When WMo2Te6 (C2/m) (+2.4% biaxial strain in the (001) plane) is calculated with rVV10 (remark: doubtful: the average over energy may be far from the value at the Fermi level itself, and can even change the other way), the density of states within about 0.2 eV of the Fermi level is 0.587 states/eV per atom.

As measured, unstrained Fe (α, Im-3m) has an ordered moment of 2.175 μB (for Fe, 300 K, spin moment). We ran LDA+SOC on bcc iron (-2.4% uniaxial strain along [111], other dimensions held) and found that its density of states within about 0.2 eV of the Fermi level is 1.023 states/eV per atom, its largest spin moment on one atom is 1.968 μB and its largest orbital moment on one atom, in size is 0.044 μB.

We ran LAK on ZrV$_{4}$ (I4/m) and found that its density of states within about 0.2 eV of the Fermi level is 1.452 states/eV per atom.

When ScCo5 (P6/mmm) is calculated with r2SCAN, the density of states within about 0.2 eV of the Fermi level is 1.109 states/eV per atom, the spin polarisation near the Fermi level is -70.53 % and the largest spin moment on one atom is 1.807 μB.

When PdTiGe (P$\bar{6}$2m) (+2% uniaxial strain along [1-100], other dimensions held) is calculated with r2SCAN, the density of states within about 0.2 eV of the Fermi level is 0.443 states/eV per atom, the energy relative to the unstrained cell is 4.518 meV/atom and the uniaxial stress, positive in tension is 4.615 GPa.

When CuMgBa (P4/nmm) (on the lattice of BaMgAu) is calculated with r2SCAN, the density of states within about 0.2 eV of the Fermi level is 0.767 states/eV per atom.

When ZnAuCu$_{3}$ (C2/c) is calculated with r2SCAN, the density of states within about 0.2 eV of the Fermi level is 0.271 states/eV per atom.

When TiCu4Cd (F-43m) is calculated with LDA, the density of states within about 0.2 eV of the Fermi level is 0.334 states/eV per atom.

We ran LDA on TaMoRuNi5 (Pmm2, No. 25) and found that its density of states within about 0.2 eV of the Fermi level is 1.170 states/eV per atom.

We ran r2SCAN on AgIr$_{5}$ (P4/mmm) and found that its density of states within about 0.2 eV of the Fermi level is 0.860 states/eV per atom, its shear modulus (Hill average) is 145.6 GPa, its Young's modulus (Hill average) is 373.0 GPa, its elastic constant C11 is 573.5 GPa, its elastic constant C12 is 148.5 GPa and its elastic constant C13 is 189.6 GPa.

We ran r2SCAN on Cu$_{5}$AuAg$_{2}$ (Amm2) and found that its density of states within about 0.2 eV of the Fermi level is 0.269 states/eV per atom.

When PdSc$_{3}$ (Cmcm) is calculated with AM05, the density of states within about 0.2 eV of the Fermi level is 1.534 states/eV per atom.